DFT results

r2SCAN+rVV10 predicts that InSnTe₃ (No. 12) has an average self-force constant of In of 74 N/m, an average self-force constant of Sn of 75 N/m and an average self-force constant of Te of 66 N/m. DFT-r2SCAN predicts that KErO₂ (No. 166) has an average self-force constant of K of 55 N/m, an average self-force constant of Er of 246 N/m and an average self-force constant of O of 139 N/m. DFT-r2SCAN gives Na2CeCdO4 (P2/m) an average self-force constant of Na of 50 N/m, an average self-force constant of Ce of 301 N/m, an average self-force constant of Cd of 120 N/m and an average self-force constant of O of 115 N/m. r2SCAN+rVV10 predicts that C9H9Br2CuN2 (C2/m) has an average self-force constant of N of 700 N/m, an average self-force constant of H of 229 N/m, an average self-force constant of Cu of 45 N/m, an average self-force constant of C of 802 N/m and an average self-force constant of Br of 51 N/m. DFT-r2SCAN gives Sr₃Ga₃SbSi₂O₁₄ (No. 150) an average self-force constant of Sr of 108 N/m, an average self-force constant of Ga of 371 N/m, an average self-force constant of Sb of 631 N/m, an average self-force constant of Si of 741 N/m and an average self-force constant of O of 276 N/m. DFT-r2SCAN gives pyrochlore La₂Hf₂O₇ an average self-force constant of La of 187 N/m, an average self-force constant of Hf of 344 N/m and an average self-force constant of O of 178 N/m. DFT-r2SCAN predicts that Mg₃(AsO₄)₂ (No. 14) has an average self-force constant of Mg of 179 N/m, an average self-force constant of As of 838 N/m and an average self-force constant of O of 287 N/m. DFT-r2SCAN predicts that Mg3Nb2O8 (C2/m) has an average self-force constant of Mg of 162 N/m, an average self-force constant of Nb of 716 N/m and an average self-force constant of O of 239 N/m. r2SCAN+rVV10 predicts that GeSbP (Pm) has an average self-force constant of Ge of 180 N/m, an average self-force constant of Sb of 117 N/m and an average self-force constant of P of 155 N/m. DFT-r2SCAN gives Ca₂NCl (No. 166) an average self-force constant of Ca of 119 N/m, an average self-force constant of N of 122 N/m and an average self-force constant of Cl of 56 N/m. r2SCAN+U gives Y₂AlVO₆ (No. 14) an average self-force constant of Y of 225 N/m, an average self-force constant of Al of 299 N/m, an average self-force constant of V of 354 N/m and an average self-force constant of O of 207 N/m. DFT-r2SCAN predicts that MgZn2-type SmRu₂ has an average self-force constant of Sm of 117 N/m and an average self-force constant of Ru of 119 N/m. DFT-r2SCAN gives Sr2NBr (R-3m) an average self-force constant of Sr of 96 N/m, an average self-force constant of N of 85 N/m and an average self-force constant of Br of 46 N/m. DFT-r2SCAN gives KYO₂ (No. 166) an average self-force constant of K of 53 N/m, an average self-force constant of Y of 236 N/m and an average self-force constant of O of 129 N/m. r2SCAN+U predicts that NiAlCrO₄ (No. 76) has an average self-force constant of Ni of 197 N/m, an average self-force constant of Al of 315 N/m, an average self-force constant of Cr of 408 N/m and an average self-force constant of O of 257 N/m. DFT-r2SCAN predicts that titanite-type CaGe2O5 (C2/c) has an average self-force constant of Ca of 133 N/m, an average self-force constant of Ge of 504 N/m and an average self-force constant of O of 266 N/m.